Calculated properties

With rev-vdW-DF2, we obtain for CH3CH2CH2 adsorbed on Al/Ru-terminated RuAl(110) a shortest bond from adsorbate C to surface Ru of 2.22 Å, a shortest bond from adsorbate C to surface Al of 2.41 Å, a shortest bond from adsorbate H to surface Ru of 1.81 Å, a longest C-H bond length within the adsorbate of 1.22 Å and a longest C-C bond length within the adsorbate of 1.53 Å.
With rev-vdW-DF2, we obtain for HCO* on CH2CHCH2-precovered Ru(0001), 2.9 CH2CHCH2 nm⁻² (cell cross-section 1.02 nm^2) (remark: an adsorbed state may be short-lived) a shortest bond from adsorbate C to surface Ru of 2.12 Å, a shortest bond from adsorbate O to surface Ru of 2.07 Å, a C-H bond length within the adsorbate of 1.11 Å and a C-O bond length within the adsorbate of 1.32 Å.